First-principles data

crystal & case & theory & remark & result \\
\hline
bare Mo(110) versus amorphous SiO2 with 4.1 OH per nm² & initial uptake of bis(tert-butylimido)bis(dimethylamido)molybdenum after the inhibitor pyridine (100 Pa; a full layer wherever it stays), precursor at 10 Pa & transition-state theory on r2SCAN+rVV10 (no better than guessing on published processes) & this method missed its lab check on sticking probabilities; first steps on ideal surfaces, not a film's selectivity; one patch of a glass that a learned potential made; the slab has a lower form; this approach missed its lab check on selectivity; uptake on Mo(110) may be too low; uptake on SiO2 may be too high & log10 of the uptake rate ratio of Mo(110) to SiO2 at 150 °C -55.7; log10 of the uptake rate ratio of Mo(110) to SiO2 at 250 °C -47.2; log10 of the uptake rate ratio of Mo(110) to SiO2 at 350 °C -41.4 \\
reaction Hf(N(CH3)2)2* → Hf(CH3NCH2)(N(CH3)2)* + H* on Hf/N-terminated HfN(100) & - & harmonic transition-state theory on optB88-vdW//rev-vdW-DF2 & the same calculation in rev-vdW-DF2 missed its lab check on barriers; the program warned about an electronic state; the barrier may be too low, as DFT didn't follow the whole path & lg(k_fwd/s⁻¹) at 200 °C 7.4; lg(k_fwd/s⁻¹) at 300 °C 8.3; lg(k_fwd/s⁻¹) at 400 °C 9.0; log10 of the reverse reaction rate per site in s⁻¹ at unit coverages and 300 °C 6.2 \\
O adsorbed on free-standing single-layer GaTe & - & HSE06 & - & stable charge state at midgap Fermi level 0.00 e; only thermodynamically stable charge state 0.00 e \\
the reaction Si3H8* → SiH3SiHSiH3* + H* on Si/Ti-terminated C54-TiSi2(131) (axes a < b < c) & - & r2SCAN+rVV10//rev-vdW-DF2 & not checked against measurements & ΔE_rxn (species adsorbed separately) -0.60 eV \\
CH3CH(CH2)CH3 adlayer on the Al/Sc-terminated Al3Sc(111) surface & in-plane cell area 1.16 nm² & r2SCAN+rVV10//rev-vdW-DF2 & not checked against measurements; the surface itself rearranges; at best metastable in rev-vdW-DF2; a forced packing, past saturation; may be far too high, as forms that rebuild the surface were set aside & adsorbate formation energy averaged over the layer, 6.9 nm⁻², with chemical potentials set by CH4(g) and H2(g) 3.81 eV \\
TiI4 adsorbed on a bare NiAl(110) slab & associative (non-dissociative) adsorption at 1.08 nm⁻² & r2SCAN+rVV10 & at best metastable, as a reacted form is lower in r2SCAN+rVV10 & shortest I-Al bond length between adsorbate and surface 2.94 Å; shortest I-Ni bond length between adsorbate and surface 2.74 Å; shortest Ti-Ni bond length between adsorbate and surface 2.26 Å; largest change in I–Ti bond distance upon adsorption 0.274 Å \\
gas-phase proton-transfer reaction MoO2I2 + N2H4 → MoO2(NH2NH)I + HI & - & r2SCAN-D4//ωB97X-D3(BJ) & the same calculation in ωB97M-V missed its lab check on activation energies & TS enthalpy at 298 K relative to separated reactants (singlet pathway, step 2 of 2) -14.3 kJ mol⁻¹ \\
Al in place of one Si atom 0.6 Å below the Co/Si-terminated CoSi(100) surface & - & BEEF-vdW on rescaled rev-vdW-DF2 geometries & the same calculation in rev-vdW-DF2 missed its lab check on pure metals; the clean slab may be magnetic & substitutional energy of Al at the Si site (μ_Al and μ_Si from the pure solids) 0.06 eV \\